Calculated properties

AgGaSTe in Cc, Ge(Ga) center, 1/8 substitution / PBEsol / substitution energy: 1.46 eV
Ti3Ru2Cu intermetallic in P4/mmm, Pd(Cu) center, 1/4 substitution / PET-OMat-S (machine-learned potential) / substitution energy: -0.85 eV
Y2Rh3GaGe4 (yttrium rhodium gallium germanide) in P-4m2, Cd(Ga) center, 1/4 substitution / PET-OMat-S (machine-learned potential) / substitution energy: 0.48 eV
chromium selenide bromide, Sb(Se) center in a sheet, 1/12 substitution / r2SCAN+rVV10 (remark: doubtful: it includes the strain energy of another functional's geometry) / substitution energy: 2.50 eV
Ga5Al3Sb8 (gallium aluminum antimonide) in Cm, Ge(Al) center (site 2 of 3), 1/6 substitution / OFR2 (remark: doubtful: it includes the strain energy of another functional's geometry) / substitution energy: 1.15 eV
RhNi2Zn3 intermetallic in P4/mmm, Au(Ni) center, 1/8 substitution / AM05 (remark: doubtful: it includes the strain energy of another functional's geometry) / substitution energy: 0.24 eV
nickel germanate in Fd-3m, In(Ni) center, 1/8 substitution / PBEsol / substitution energy: -0.75 eV
PdAl2 in Fm-3m, Ru substituting for Al, 1 in 32 / r2SCAN (remark: doubtful) / substitution energy: 2.27 eV